[PBE0-D3(BJ)] gaseous B2H6: dipole moment = 0.00 D, HOMO energy = -9.21 eV, calculated HOMO-LUMO gap = 8.25 eV, zero-point energy = 165.1 kJ/mol, standard entropy at 298 K = 232 J/(mol K), harmonic wavenumber of the strongest infrared band = 1726 cm-1
[RPBE on r2SCAN+rVV10 geometries] shorted MIM capacitor with a wurtzite Al₀.₆₇Sc₀.₃₃N(0001) layer and SrNbO₃(001) electrodes (SrO termination), 8 cation planes thick, ordered alloy with zigzag chains of the rarer cation, cubic perovskite SrNbO3 strained to fit the film, abrupt single-domain model (remark: the same calculation in HSE06 missed its lab check; an electrode reconstructed; carriers spilled into the film in r2SCAN+rVV10, so barriers and fields reflect a pinned band edge, not the interface): electron barrier (interface that the polarization points away from) = 1.21 eV, electron barrier (interface that the polarization points toward) = -0.94 eV, hole barrier (interface that the polarization points away from) = 0.87 eV, hole barrier (interface that the polarization points toward) = 3.01 eV
[DD-RSH-CAM] zirconium orthosilicate (space group I4₁/amd), interstitial W atom (remark: a lower state may be missing; spin-orbit coupling matters here, and is left out; less sure for a partly filled d or f shell; an unsure finite-size correction; this method missed its lab check): transition level above valence band (+6/+5) = 2.22 eV, transition level below conduction band (+6/+5) = 5.76 eV
[r2SCAN+rVV10] InF3(01-12), reaction InH* + F* + H2(g) → InH2* + HF(g) at a top In atom (originally bonded to 6 F), 1.17 nm² cell (remark: not checked against measurements; a state may be metastable): reaction energy of the ligand's uptake = 0.99 eV
[r2SCAN+rVV10] Hf₀.₅Zr₀.₅O₂ (polar orthorhombic Pca2₁) doped with Al on 12.5% of the cation sublattice and charge-balanced by vacancies on 3.12% of O sites, (001) film at 0% biaxial strain, one quasi-random Hf14Zr14Al4O62 cell, single domain, axis 1 the long one and 3 along the polarization as counted from fluorite (remark: a more distorted form of the stress-free polar phase is lower; linear only in small strains): clamped-ion piezoelectric constant e33 = 0.48 C/m², internal-strain part of the piezoelectric constant e33 = -5.37 C/m², clamped-ion elastic constant C33 = 446 GPa
[r2SCAN-D4//ωB97X-D3(BJ)] the gas-phase ion-pair formation e⁻ + HOF → OH⁺ + F⁻ + e⁻ (remark: not checked against measurements): thermochemical threshold energy at 0 K = 11.70 eV
[PBE0-D3(BJ)] gas-phase reaction TiCl4(NMe3) → TiCl4 + NMe3 (remark: not checked against measurements): bond dissociation enthalpy at 298 K = 66.0 kJ/mol, reaction entropy at 298 K and 1 bar = 173 J/(mol K)
[B2GP-PLYP-D3(BJ)//ωB97X-D3(BJ)] gaseous RuF(NH2), name: amidofluororuthenium: electronic energy of the triplet relative to the quintet = 0.49 eV
[r2SCAN+rVV10] bare Ru(0001) slab, methanesulfonic acid adsorbed, 1.01 nm² cell (remark: a lower, reacted state exists): molecular adsorption energy (negative if bound) = -1.14 eV
[RPBE//rev-vdW-DF2] reaction Ni(C₂H₅)Cl* + H* → NiCl* + C₂H₆* on the Ni(111) surface (remark: this method puts whole depositions too far uphill): reaction energy (each species adsorbed separately) = -0.18 eV
[r2SCAN+rVV10] a free-standing (001) film of 3 cation layers cut from polar orthorhombic (Pca21) HfO2, polar axis c, bare (remark: not checked against measurements; it may have no barrier to the lower form; only metastable): vacuum level at the polarization's positive face minus that at its negative face = -2.63 eV
[r2SCAN+rVV10] Si0.5Ge0.5(100)-(2×1), with one Cl on each dimer atom, etch step (*Si)2(*SiCl)GeCl + Cl2(g) → (*Si)2GeCl2 + *SiCl2 (Cl2 breaking the Ge-Si dimer bond), at a site where one Ge atom starts bonded to Cl at 2.16, Si at 2.40, Si at 2.41, Si at 2.46 Å, 1.22 nm² cell (remark: not checked against measurements; one random arrangement of the alloy): adsorption energy before reaction (negative if bound) = -0.20 eV, reaction energy (from the separated reactants to the product) = -1.63 eV, reaction energy (from the separated reactants to the product, at the best site found) = -1.70 eV
[PBEsol ΔSCF on r2SCAN+rVV10 geometries] bare TiN(100), C atom (bonded to 3 H and O; one of 4 alike) of intact adsorbed Hf(OMe)4, coverage 0.86 per nm² (remark: not checked against measurements): core-level C 1s binding-energy shift (relative to C bonded to 3 H and O in gaseous Hf(OMe)4, after adding the adsorbate-free surface's work function) = -1.92 eV
[r2SCAN+rVV10] Si(001)-(2×1) surface terminated with hydrogen except at the reaction site, band of the rock of SiH3 bonded to Si (mixed with the motion of the slab's own bonds; 4 modes per cell) at the reacting site after the step Si2H6(g) → SiH3* + SiH3* (at the two atoms of one dimer (bare Si and bare Si)), 2.4 nm² cell (remark: the product may have lower forms): share of the named motion in the band = 80 %
[PBEsol on r2SCAN+rVV10 geometries] a free-standing (0001) film of 8 cation layers cut from α (corundum, R-3c) Al2O3, indexed on a 4.8 × 4.8 × 13.0 Å cell, with 1 HCl taken up on each face per 20 Å² cell (remark: not checked against measurements): surface energy (mean of both faces, relative to the crystal and free HCl at 0 K) = 0.38 J/m², energy relative to the bulk α (corundum, R-3c) phase and free HCl at 0 K = 57.3 meV per cation, energy change from the bare film (per HCl taken up, negative if favorable) = -1.801 eV
[DD-RSH-CAM] antiferroelectric PZO, Ca substituting for Zr: distance from the Ca atom to its nearest neighbour, O (charge 0) = 2.26 Å, displacement of the Ca atom from the lattice site (charge 0) = 0.13 Å, distance from the Ca atom to its nearest neighbour, O (charge -2) = 2.22 Å, displacement of the Ca atom from the lattice site (charge -2) = 0.09 Å